Computed values

r²SCAN predicts that an O atom (bonded to 2 In and 2 Zn at 1.94 to 2.16 Å) in amorphous In-Zn oxide (In:Zn = 1:1) (defect-free, quenched sample 5) (remark: such values missed their lab check; a learned potential made the glass) has a ¹⁷O quadrupolar coupling constant C_Q of -2.49 MHz and a quadrupolar asymmetry parameter ηQ of 0.25.
LAK on r2SCAN geometries gives an O atom (bonded to 4 Zn; 3.39 Å from the defect) at an O vacancy (charge 0; the missing O was bonded to 1 In and 3 Zn; nearest metals Zn at 1.7 Å, In at 1.8 Å, Zn at 2.1 Å, Zn at 2.2 Å and Zn at 3.2 Å) in non-crystalline In-Zn oxide of metal composition In:Zn = 1:5 (remark: such values missed their lab check; a learned potential made the glass; includes a lasting rearrangement of the glass) a ¹⁷O quadrupolar coupling constant C_Q of 0.99 MHz.
r²SCAN gives an O atom (bonded to 1 In and 3 Zn at 1.94 to 2.10 Å) in non-crystalline In-Zn oxide of metal composition In:Zn = 5:1 (defect-free, quenched sample 6) (remark: such values missed their lab check; a learned potential made the glass) a ¹⁷O quadrupolar coupling constant C_Q of 1.45 MHz and a quadrupolar asymmetry parameter ηQ of 0.77.
HSE06 on r2SCAN geometries predicts that an O atom (bonded to 2 In and 1 Ga; 2.73 Å from the defect) at two interstitial H from a split H2 (charge 0; as one H on metal and a hydroxyl; the metals nearest to either H are In at 1.8 Å, Ga at 2.3 Å, In at 2.7 Å, In at 2.7 Å and In at 2.8 Å) in non-crystalline In-Ga oxide of metal composition In:Ga = 1:1 (remark: such values missed their lab check; a learned potential made the glass; the sign means little, as η is near 1) has a ¹⁷O quadrupolar coupling constant C_Q of 4.64 MHz.
HSE06 on r2SCAN geometries predicts that an O atom (bonded to 1 In and 3 Zn; to 1 In and 2 Zn without the defect; 2.55 Å from the defect) at an O vacancy holding one H (charge -1; as H on metal; the missing O was bonded to 1 In, 1 Ga and 2 Zn; nearest metals Zn at 1.5 Å, Ga at 1.7 Å, Zn at 2.0 Å, In at 2.6 Å and Ga at 3.5 Å) in a-InGaZnO (In:Ga:Zn = 1:3:6) (remark: such values missed their lab check; a learned potential made the glass; metals trap two of the electrons, and in HSE06 such forms are almost never as stable as charge +1) has a ¹⁷O quadrupolar coupling constant C_Q of 4.73 MHz.
LAK on r2SCAN geometries predicts that an O atom (bonded to 2 In and 1 Ga; 3.03 Å from the defect) at an O vacancy (charge +2; the missing O was bonded to 4 In; nearest metals In at 2.4 Å, In at 2.4 Å, In at 2.6 Å, In at 2.7 Å and Ga at 3.3 Å) in amorphous In-Ga-Zn oxide (In:Ga:Zn = 3:2:1) (remark: such values missed their lab check; a learned potential made the glass; includes a lasting rearrangement of the glass) has a ¹⁷O quadrupolar coupling constant C_Q of 4.85 MHz.
LAK on r2SCAN geometries predicts that an O atom (bonded to 1 In, 1 Ga and 2 Zn; 2.84 Å from the defect) at an O vacancy (charge 0; the missing O was bonded to 1 Ga and 3 Zn; nearest metals Zn at 1.2 Å, Ga at 1.9 Å, Zn at 2.3 Å, Zn at 2.6 Å and Zn at 3.6 Å) in a-InGaZnO (In:Ga:Zn = 2:1:2) (remark: such values missed their lab check; a learned potential made the glass) has a ¹⁷O quadrupolar coupling constant C_Q of -2.61 MHz.
HSE06 on r2SCAN geometries gives an O atom (bonded to 4 Zn at 1.96 to 2.12 Å) in non-crystalline Ga-Zn oxide of metal composition Ga:Zn = 1:5 (defect-free, quenched sample 4) (remark: such values missed their lab check; a learned potential made the glass) a ¹⁷O quadrupolar coupling constant C_Q of 3.65 MHz.
r²SCAN predicts that an O atom (bonded to 4 Ga at 1.84 to 2.22 Å) in amorphous Ga2O3 (defect-free, quenched sample 8) (remark: such values missed their lab check; a learned potential made the glass) has a ¹⁷O quadrupolar coupling constant C_Q of -3.35 MHz and a quadrupolar asymmetry parameter ηQ of 0.70.
LAK on r2SCAN geometries predicts that an O atom (bonded to 1 In, 1 Ga and 2 Zn; 3.79 Å from the defect) at interstitial H (charge +1; as a hydroxyl; nearest metals Ga at 2.4 Å, Ga at 2.5 Å, Ga at 2.5 Å, Zn at 2.6 Å and In at 3.1 Å) in a-InGaZnO (In:Ga:Zn = 1:3:2) (remark: such values missed their lab check; a learned potential made the glass) has a ¹⁷O quadrupolar coupling constant C_Q of -1.68 MHz.
r²SCAN predicts that an O atom (bonded to 3 In and 1 Ga at 1.82 to 2.44 Å) in non-crystalline In-Ga oxide of metal composition In:Ga = 3:1 (defect-free, quenched sample 8) (remark: such values missed their lab check; a learned potential made the glass) has a ¹⁷O quadrupolar coupling constant C_Q of 2.96 MHz and a quadrupolar asymmetry parameter ηQ of 0.56.
r²SCAN gives an O atom (bonded to 3 Ga; 3.26 Å from the defect) at an O vacancy holding one H (charge +1; as H on metal; the missing O was bonded to 1 In and 2 Ga; nearest metals Ga at 2.0 Å, In at 2.1 Å, Ga at 3.0 Å, Ga at 3.1 Å and Ga at 3.6 Å) in non-crystalline In-Ga oxide of metal composition In:Ga = 1:5 (remark: such values missed their lab check; a learned potential made the glass) a ¹⁷O quadrupolar coupling constant C_Q of 5.52 MHz and a quadrupolar asymmetry parameter ηQ of 0.15.